Computed values

## chalcopyrite ZnSiP2 (I-42d), +1.5% biaxial strain in the (001) plane
DFT (r2SCAN) results
calculated bandgap energy: 1.40 eV
measured: unstrained ZnSiP2 (chalcopyrite, I-42d): band gap = 2.07 eV (pseudodirect)

## PtTa (P4/mmm)
RPA@PBEsol results
remark: doubtful: it includes the strain energy of another functional's geometry
E<sub>f</sub>: -0.68 eV atom⁻¹